DFT results

InAuO (#123) by DFT (PBE) (remark: without LO-TO splitting) -> highest optical phonon frequency at Γ 241 cm⁻¹
RuNbO4 (Cmmm), +2% biaxial strain in the (001) plane, other dimensions held by DFT (PBE) -> net magnetization 0.13 μB/atom
Mg2Zn2S3Se (#38) by optB88-vdW -> harmonic mean of the directional hole effective masses 0.507 m0
Cd6S3SeTe2 (#156), uniaxial strain ε = +1.5% along [11-20] by DFT-LDA -> calculated E_gap 0.00 eV
MgCoO2 (#47), at the lattice parameters of CdCoO2 by MS2 -> net magnetization 0.00 μB/atom
HfTiO4 (#119), uniaxial strain ε = +3% along [001] by MACE-MPA-0 (machine-learned potential) -> cell volume per atom 13.2 Å³ per atom
HfSnS4 (#88) by PET-OMat-S (machine-learned potential) -> bulk modulus K 87 GPa
PbSiGe2 (#156) by DFT (PBE) -> formation enthalpy 0.22 eV atom⁻¹